DFT results

SevenNet-0 (machine-learned potential) run on triclinic Sn2Hg2Ag4SeS7 (P1) finished: heat of formation = -0.24 eV per atom
r2SCAN run on IrBiS (P213) finished: heat of formation = -0.35 eV per atom
PBEsol run on monoclinic Al2Mo2V3Nb (C2) finished: heat of formation = -0.19 eV per atom
PBEsol run on orthorhombic AlZr2Hf4As2 (Amm2) finished: heat of formation = -0.67 eV per atom
r2SCAN run on tetragonal In4CuY5 (P4/mmm) finished: heat of formation = -0.55 eV per atom
LDA run on AlGaGe2S6 (P312) (remark: doubtful: it includes the strain energy of another functional's geometry) finished: heat of formation = -0.63 eV per atom
SCAN+rVV10 run on hexagonal InAl5Zr12N6 (P-62m) (remark: doubtful: it includes the strain energy of another functional's geometry) finished: heat of formation = -1.28 eV per atom
r2SCAN run on Ti2NiAs (P21/m) finished: heat of formation = -0.76 eV per atom